Simulation summary

| Crystal | System | Theory | Remark | ¹⁷O isotropic hyperfine coupling constant [MHz] | Principal ¹⁷O HFCC (smallest in magnitude) [MHz] | Intermediate-magnitude principal value of the ¹⁷O hyperfine tensor [MHz] | Principal ¹⁷O HFCC (largest in magnitude) [MHz] |
|---|---|---|---|---|---|---|---|
| amorphous InGaZnO_x (In/Ga/Zn molar ratio 1/4/1) | O atom (neighbours Ga at 1.86 Å (which has 4 O), Ga at 1.89 Å (5 O), In at 2.08 Å (4 O); 3.21 Å from the defect) at an O vacancy holding one H (charge 0; as H on metal; the missing O was bonded to 1 In and 2 Ga; nearest metals Ga at 1.7 Å, Ga at 2.1 Å, In at 3.0 Å, Ga at 3.2 Å and Ga at 3.3 Å) | r2SCAN | not checked against measurements; a learned potential made the glass; it may ionize in a larger cell; this form is never the stable one in HSE06 | -52.3 | -42.9 | -43.2 | -70.8 |